DFT results

Al₂O₉Sr₃Ti in P3̄m1, trigonal, neutral Al vacancy (V_{Al}), 45-atom host supercell | r2SCAN | avg. 1NN radial relaxation around the defect (+ outward, − inward): 0.165 Å | largest displacement of a host atom: 0.200 Å
A15 trimolybdenum silicide in Pm3̄n, cubic, Ga incorporated on the Mo sublattice (Ga_{Mo}), 1 out of 24 | r2SCAN-L (remark: doubtful: it includes the strain energy of another functional's geometry) | substitution energy: 1.66 eV